With r2SCAN, we obtain for monoclinic Sc3InAl2N6 (space group Cm, monoclinic) a mean atomic volume of 10.6 A^3/atom.

Calculations on the (11-20) hexagonal TiMoN2 surface (space group P-6m2, hexagonal) (8.6 Å film) with LDA yield a mean nearest-neighbour distance of 2.030 Å, a film thickness (nucleus to nucleus) of 7.120 Å and a shortest interatomic contact of 1.925 Å.

Calculations on Cs3BiSbBr9 (space group P3m1) with PBE yield a mh* (harmonic average over directions) of 1.437 m0 and a mixing energy relative to Cs3Sb2Br9 and Cs3Bi2Br9 in the P-3m1 structure of -0.341 meV per atom.

With PET-OMAD-S (machine-learned potential), we obtain for monoclinic In2GaSc2AlN6 (space group Cm, monoclinic) a bulk modulus B of 152 GPa.

Calculations on a sheet of Sb2Te3 (space group Pnma) (3 layers) with HSE06@PBE yield a calculated Eg of 0.51 eV. Experimentally, bulk Sb2Te3 (rhombohedral, R-3m) has a band gap of 0.3 eV.

Calculations on the (100) surface of TiVSi2 (space group Immm) (5.1 Å film) with r2SCAN (remark: doubtful: it includes the strain energy of another functional's geometry) yield a surface energy σ of 1.89 J m-2.

With PET-OMat-S (machine-learned potential), we obtain for a neutral tungsten vacancy (V(W)) (site 1 of 2) in orthorhombic W2MoReS8 (space group Pmm2, orthorhombic) (24-atom cell, from the pure elements) (remark: doubtful: it includes the strain energy of another functional's geometry) a formation energy E_f of 5.73 eV.

With MACE-MPA-0 (machine-learned potential), we obtain for CrFeCoZn (space group F-43m) (remark: without LO-TO splitting) a highest optical phonon frequency at Γ of 235 1/cm.

Calculations on the (100) rutile-type silicon dioxide surface (14.8 Å film) with PBE yield a mean nearest-neighbour distance of 1.757 Å, a film thickness (nucleus to nucleus) of 14.51 Å and a shortest interatomic contact of 1.700 Å.

With PBE, we obtain for trigonal Cd3Hg3S3TeSe2 (space group P31m, trigonal) a crystallographic density Dx of 6.250 g/cm3, a mean nearest-neighbour distance of 2.633 Å, a lattice parameter along the a axis of 7.535 Å, a unit-cell edge length c of 7.137 Å, an average nearest-neighbor distance around Se (CN = 4) of 2.685 Å and an average nearest-neighbor distance around Te (CN = 4) of 2.827 Å.

Calculations on the (110) surface of ScTaGe4 (space group F222) (4.4 Å film) with PBEsol yield a surface energy σ of 1.29 J m-2.

Calculations on substitutional gallium on the cadmium site (Ga(Cd)) in tetragonal Cd2Al5 (space group I4/mmm, tetragonal) (1 in 10) with PET-OMat-S (machine-learned potential) yield an energy of substitution of -0.12 eV.